Simulation summary

Al5In2AsP6 (space group Cm, no. 8) by GGA-PBEsol => orientationally averaged effective hole mass (harmonic average) 0.431 m_0
ordered K0.5Na1.5TeO3 (space group P-3, no. 147) by SCAN => orientationally averaged effective hole mass (harmonic average) 1.639 m_0